Within rev-vdW-DF2, the dissociation step *CH₂C(O)CHC(C)O → *CH₂C(O)CHCO + *C on the (100) facet of Rh is found to have a breaking C–C bond length in the transition state of 1.82 Å, a TS imaginary mode frequency with a frozen slab (absolute value) of 422 1/cm, a Bader charge on the adsorbate in the transition state (net) of -1.03 e and a zero-point energy correction to the forward activation energy of -0.06 eV.
Within rev-vdW-DF2, splitting of CHC(C)O* into co-products CCO* and CH* on the (100) face of iridium is found to have a breaking C–C bond length in the transition state of 2.17 Å, a TS imaginary mode frequency with a frozen slab (absolute value) of 444 1/cm, a Bader charge on the adsorbate in the transition state (net) of -0.53 e and a zero-point energy correction to the forward activation energy of -0.08 eV.